When the C54 TiSi2(001) surface (Fddd, no. 70) (8.5 Å film) is calculated with MACE-MPA-0 (machine-learned potential), the surface energy σ is 1.8 J/m2. We ran MACE-MPA-0 (machine-learned potential) on the (10-10) surface of Hf2ZrC3 (P-3m1) (8.5 Å film) and found that its surface energy σ is 3.6 J/m2.